First-principles data

PBEsol on HSE06 geometries run on quartz (silica) in P3221, No. 154, (Sn_Si–F_O) defect complex, charge 0, spin 1/2, about C1 symmetry, nucleus: O with 2 Si at 1.62 to 1.63 Å, 3.15 Å from the atom with the most spin finished: isotropic ¹⁷O hyperfine coupling a = -17.7 MHz, axial ¹⁷O hyperfine coupling b (A∥ = a + 2b) = -3.23 MHz, quadrupole coupling eQVzz/h of ¹⁷O = -5.05 MHz, net spin on the atom (in its Voronoi cell) = 0.038 electrons
DD-PBE0 on HSE06 geometries run on monoclinic hafnium oxide, Co_Hf defect, charge 0, spin 5/2, about C1 symmetry, nucleus: O with 1 Co at 2.06 Å and 3 Hf at 2.12 to 2.22 Å, 2.06 Å from the atom with the most spin (remark: a lower, rearranged state exists) finished: isotropic ¹⁷O hyperfine coupling a = -10.7 MHz, axial ¹⁷O hyperfine coupling b (A∥ = a + 2b) = -2.99 MHz, quadrupole coupling eQVzz/h of ¹⁷O = -1.86 MHz, net spin on the atom (in its Voronoi cell) = 0.087 electrons
PBEsol on HSE06 geometries run on sapphire (alumina), Sn_Al defect, charge 0, spin 1/2, about C3 symmetry, nucleus: O with 3 Al at 1.85 to 1.97 Å and 1 Sn at 2.21 Å, 2.21 Å from the atom with the most spin, mean of 3 alike (remark: this charge is never the stable one) finished: isotropic ¹⁷O hyperfine coupling a = -33.2 MHz, axial ¹⁷O hyperfine coupling b (A∥ = a + 2b) = -5.73 MHz, quadrupole coupling eQVzz/h of ¹⁷O = 2.08 MHz, net spin on the atom (in its Voronoi cell) = 0.038 electrons